Simulation summary

r2SCAN meta-GGA run on monoclinic zirconium titanium tantalum nitride Zr3Ti2TaN6 in C2/m, monoclinic finished: N 2p orbital occupancy per atom = 4.2, occupied N 2p band center relative to the Fermi level = -5.66 eV
r2SCAN+rVV10 run on tetragonal Sr2YbAsCl3 in P4/mmm, tetragonal finished: Yb 5d orbital occupancy per atom = 1.2, Yb 4f orbital occupancy per atom = 13.9, ytterbium 4f band centre (filled states only, valence band top at zero) = -0.11 eV, As 4s orbital occupancy per atom = 1.6, arsenic 4s band centre (filled states only, valence band top at zero) = -10.68 eV, As 4p orbital occupancy per atom = 4.7
r2SCAN+U run on triclinic cesium cobalt scandium fluoride Cs2Co3ScF12 in P-1, triclinic finished: Cs 5p orbital occupancy per atom = 6.0, cesium 5p band centre (filled states only, valence band top at zero) = -7.11 eV, Co 3d orbital occupancy per atom = 7.0, cobalt 3d band centre (filled states only, valence band top at zero) = -3.39 eV, Sc 3d orbital occupancy per atom = 1.0, scandium 3d band centre (filled states only, valence band top at zero) = -4.92 eV
r2SCAN meta-GGA run on monoclinic barium platinum indium germanide Ba2Pt6InGe in C2/m, monoclinic finished: Ba 5p orbital occupancy per atom = 6.0, occupied Ba 5p band center relative to the Fermi level = -13.25 eV, Pt 5d orbital occupancy per atom = 9.2, occupied Pt 5d band center relative to the Fermi level = -2.93 eV, In 5s orbital occupancy per atom = 1.3, occupied In 5s band center relative to the Fermi level = -6.30 eV
r2SCAN meta-GGA run on orthorhombic vanadium tin antimonide VSnSb in Fmmm, orthorhombic finished: Sb 5s orbital occupancy per atom = 1.7, occupied Sb 5s band center relative to the Fermi level = -9.73 eV, Sb 5p orbital occupancy per atom = 3.3, occupied Sb 5p band center relative to the Fermi level = -3.66 eV
r2SCAN meta-GGA run on orthorhombic iron neptunium nitride FeNp2N3 in Immm, orthorhombic finished: Fe 3d orbital occupancy per atom = 6.3, occupied Fe 3d band center relative to the Fermi level = -3.37 eV, Np 6d orbital occupancy per atom = 1.8, occupied Np 6d band center relative to the Fermi level = -3.81 eV, Np 5f orbital occupancy per atom = 3.9, occupied Np 5f band center relative to the Fermi level = -1.08 eV
r2SCAN+rVV10 run on tetragonal lanthanum hafnium arsenide La4HfAs5 in I4, tetragonal finished: As 4p orbital occupancy per atom = 3.8, occupied As 4p band center relative to the Fermi level = -2.58 eV
r2SCAN meta-GGA run on BaGe2F6 in C2/c finished: F 2p orbital occupancy per atom = 5.6, fluorine 2p band centre (filled states only, valence band top at zero) = -3.99 eV
r2SCAN meta-GGA run on orthorhombic intermetallic FeGaAl in Pmmm, orthorhombic finished: Al 3p orbital occupancy per atom = 2.1, occupied Al 3p band center relative to the Fermi level = -3.93 eV
r2SCAN meta-GGA run on cubic manganese gold antimonide MnAuSb in F-43m, cubic finished: Sb 5p orbital occupancy per atom = 4.0, occupied Sb 5p band center relative to the Fermi level = -4.14 eV
r2SCAN meta-GGA run on tetragonal intermetallic IrPtGa2 in P4/mmm, tetragonal finished: Ir 5d orbital occupancy per atom = 8.1, occupied Ir 5d band center relative to the Fermi level = -3.34 eV, Pt 5d orbital occupancy per atom = 9.0, occupied Pt 5d band center relative to the Fermi level = -4.06 eV, Ga 4s orbital occupancy per atom = 1.0, occupied Ga 4s band center relative to the Fermi level = -8.28 eV
r2SCAN+U+rVV10 run on cubic cesium manganese tin bromide Cs4Mn3SnBr12 in Im-3m, cubic finished: Sn 5p orbital occupancy per atom = 1.5, Br 4p orbital occupancy per atom = 5.6, bromine 4p band centre (filled states only, valence band top at zero) = -2.34 eV
r2SCAN+rVV10 run on triclinic C11H7O3Re in P-1, triclinic finished: O 2p orbital occupancy per atom = 4.5, oxygen 2p band centre (filled states only, valence band top at zero) = -5.62 eV
r2SCAN meta-GGA run on Ta5Nb in Cmmm finished: Ta 5d orbital occupancy per atom = 4.0, occupied Ta 5d band center relative to the Fermi level = -1.69 eV, Nb 4d orbital occupancy per atom = 4.3, occupied Nb 4d band center relative to the Fermi level = -1.70 eV
r2SCAN meta-GGA run on tetragonal intermetallic SrLaZn in I4mm, tetragonal finished: La 5d orbital occupancy per atom = 2.7, occupied La 5d band center relative to the Fermi level = -1.08 eV, La 4f orbital occupancy per atom = 0.1, occupied La 4f band center relative to the Fermi level = -0.85 eV, Zn 3d orbital occupancy per atom = 10, occupied Zn 3d band center relative to the Fermi level = -7.16 eV
r2SCAN meta-GGA run on trigonal ordered Ba0.75Sr0.25Mg2 in P3m1, trigonal finished: Ba 5p orbital occupancy per atom = 6.0, occupied Ba 5p band center relative to the Fermi level = -14.18 eV
r2SCAN meta-GGA run on monoclinic Cu2GeO3 in Cc, monoclinic finished: Cu 3d orbital occupancy per atom = 9.7, copper 3d band centre (filled states only, valence band top at zero) = -1.35 eV, Ge 4s orbital occupancy per atom = 0.6, germanium 4s band centre (filled states only, valence band top at zero) = -10.09 eV, Ge 4p orbital occupancy per atom = 1.0, germanium 4p band centre (filled states only, valence band top at zero) = -7.04 eV
r2SCAN meta-GGA run on antiperovskite Gd3AlC finished: Gd 5d orbital occupancy per atom = 1.9, occupied Gd 5d band center relative to the Fermi level = -1.64 eV, Gd 4f orbital occupancy per atom = 7.0, occupied Gd 4f band center relative to the Fermi level = -4.80 eV, Al 3p orbital occupancy per atom = 2.5, occupied Al 3p band center relative to the Fermi level = -0.87 eV
r2SCAN meta-GGA run on tetragonal neptunium manganese germanide NpMn2Ge2 in I4/mmm, tetragonal finished: Np 6d orbital occupancy per atom = 2.5, occupied Np 6d band center relative to the Fermi level = -2.85 eV, Np 5f orbital occupancy per atom = 4.1, occupied Np 5f band center relative to the Fermi level = -1.00 eV, Mn 3d orbital occupancy per atom = 5.6, occupied Mn 3d band center relative to the Fermi level = -3.03 eV
r2SCAN meta-GGA run on triclinic intermetallic Mg3In6Sn2 in P1, triclinic finished: Sn 5p orbital occupancy per atom = 2.7, occupied Sn 5p band center relative to the Fermi level = -2.90 eV
r2SCAN meta-GGA run on VNi2PdPt in P21/m finished: V 3d orbital occupancy per atom = 3.8, occupied V 3d band center relative to the Fermi level = -2.69 eV, Ni 3d orbital occupancy per atom = 8.8, occupied Ni 3d band center relative to the Fermi level = -1.87 eV, Pd 4d orbital occupancy per atom = 9.3, occupied Pd 4d band center relative to the Fermi level = -3.49 eV
r2SCAN+U run on monoclinic RbCuAl(PO4)2 in P21/c, monoclinic finished: P 3p orbital occupancy per atom = 1.1, phosphorus 3p band centre (filled states only, valence band top at zero) = -5.31 eV, O 2p orbital occupancy per atom = 5.1, oxygen 2p band centre (filled states only, valence band top at zero) = -2.97 eV
r2SCAN meta-GGA run on CaZr2Ir3 in P4/mmm finished: Zr 4d orbital occupancy per atom = 3.0, occupied Zr 4d band center relative to the Fermi level = -3.62 eV, Ir 5d orbital occupancy per atom = 8.1, occupied Ir 5d band center relative to the Fermi level = -3.08 eV
r2SCAN meta-GGA run on orthorhombic intermetallic La2Mg4IrAg in Amm2, orthorhombic finished: Ag 4d orbital occupancy per atom = 9.8, occupied Ag 4d band center relative to the Fermi level = -5.60 eV